First-principles data

crystal; system; method; result
wurtzite BeO; complex formed by B replacing Be and B replacing Be, C1 geometry, q = -1; RPBE at r2SCAN's lattice; "minimum B-O bond distance at the defect site 1.447 Å; mean bond length d_B–O over 2 bonds of the defect B whose shortest bond to O is the longer of the two 1.516 Å"
zinc-blende Si0.5Ge0.5; complex formed by B replacing Ge and the O interstitial, ordered alloy, charge state -1, Cs symmetry; RPBE at r2SCAN's lattice; B-O bond distance at the defect in the 64-site cell with one k-point 1.415 Å